First-principles data

Formula; Symmetry; System; Method; Remark; Result
Fe2Co2PtNi(10-10) surface; P-3m1; thickness t = 7.0 Å; PBEsol; -; "average distance from each atom to its closest neighbor 2.385 Å; slab thickness between the outermost nuclei 5.058 Å; min. internuclear distance 2.323 Å"
HfTi4NbN6; P4mm; neutral Nb-on-Ti antisite (site 1 of 4), 48-atom cell; PBEsol; -; mean density of states in a window of roughly ±0.4 eV centred on E_F 0.405 states/eV per atom
La3Co2In4; P3; neutral La-on-Co antisite (6-fold site), relative to the pure elements, supercell of 27 atoms; PBEsol; -; formation energy 0.78 eV
Ca4Zn3In(100) surface; I4/mmm; thickness t = 5.2 Å; N12; doubtful: it includes the strain energy of another functional's geometry; E_surf 0.73 J m-2
Zr5VRu4(110) surface; P4/mmm; thickness t = 4.6 Å; PBEsol; "not the ground state; doubtful"; E_surf 2.01 J m-2
BaNiSnGe2(100) surface; I4mm; thickness t = 4.6 Å; HSE06; -; WF 3.48 eV
1T-VS2; P-3m1; Te substituting for V, 11.1% Te; rVV10; -; "unit-cell edge length a 3.327 Å; cell length c 5.756 Å; ⟨d⟩ from the doped site to its 6 NNs 2.530 Å; volume change per atom 4.182 %"
Pt2Ni5Ga2(001) surface; C2/m; thickness t = 11.0 Å; PBEsol; -; WF 5.12 eV
hexagonal BaTiO3; P63/mmc; Na substituting for Ba (site 1 of 2), 1 in 6; TASK; -; "total spin magnetic moment of the cell 1 μB; highest spin moment of any atom 0.205 μB"
γ-MoNi3; -; -; r2SCAN; -; mean density of states in a window of roughly ±0.2 eV centred on E_F 0.748 states/eV per atom
BaLaSi2(100) surface; Cmcm; thickness t = 6.8 Å; HSE06; -; calculated band gap 0.00 eV
Ir5Pt; Cmmm; -; vdW-DF-cx; -; mean density of states in a window of roughly ±0.2 eV centred on E_F 1.025 states/eV per atom
Bi2TeSe3Cl8; P1; -; HSE06+D3; -; calculated band gap 1.90 eV
Zn12In; C2/m; neutral Zn vacancy defect (site 3 of 3), in the indium-rich limit, using a cell of 26 atoms; PBEsol; -; formation energy 0.30 eV
Ca2PtAu; Amm2; neutral Pt-on-Au antisite, relative to the pure elements, supercell of 24 atoms; PET-OMAD-S (machine-learned potential); -; formation energy -0.05 eV
auricupride (AuCu3); -; Zn replacing Au, 1-in-8 replacement; PET-OMat-S (machine-learned potential); -; substitutional energy 0.03 eV
YPt2Al(11-20) surface; R-3m; thickness t = 8.7 Å; optB88-vdW; -; mean density of states in a window of roughly ±0.2 eV centred on E_F 0.545 states/eV per atom
SnGeO4(001) surface; Pmmm; thickness t = 9.8 Å; HISS; -; electron affinity χ 4.99 eV
MgNi(10-10) surface; P6_3/mmc; thickness t = 4.3 Å; r2SCAN+rVV10; doubtful: it includes the strain energy of another functional's geometry; E_surf 1.67 J m-2
CeCo12B6; R-3m; neutral B-on-Co antisite (3-fold site), relative to the pure elements, supercell of 38 atoms; PBEsol; -; formation energy 1.07 eV
CsLaTe2; R-3m; neutral Te vacancy defect, relative to the pure elements, supercell of 28 atoms; r2SCAN; -; formation energy 4.41 eV
Co5GaAl4(110) surface; P4/mmm; thickness t = 4.0 Å; PBEsol; doubtful; "mean density of states in a window of roughly ±0.2 eV centred on E_F 1.466 states/eV per atom; spin polarisation in the vicinity of the Fermi level -59.98 %"
YScSi(100) surface; I4/mmm; thickness t = 4.2 Å; r2SCAN; -; E_surf 1.26 J m-2
hcp Au; P6_3/mmc; substitutional Zn atom, 1-in-36 replacement; HSE06; -; mean density of states in a window of roughly ±0.4 eV centred on E_F 0.277 states/eV per atom